Calculated properties

compound  theory  remark  VFE of Ru [eV]  Ru self-interstitial formation energy [eV]
ruthenium self-diffusion along the symmetric [1-100] tilt grain boundary on the (11-23) plane in hcp Ru  PBEsol  the same calculation in r2SCAN missed its lab check  1.79  1.83